Formula, Symmetry, Theory, Result
BiTeF, P63mc, DD-RSH-CAM, theoretical E_gap 1.6 eV
Sn2GePb, #122, DFT-LDA, mean density of states in a window of roughly ±0.2 eV centred on EF 0.105 states/eV per atom
In2GaSbAs4, #121, r²SCAN, mean density of states in a window of roughly ±0.2 eV centred on EF 0.233 states/eV per atom
YFeC2, P4/nmm, rVV10, magnetic moment per atom 0.2 μB/atom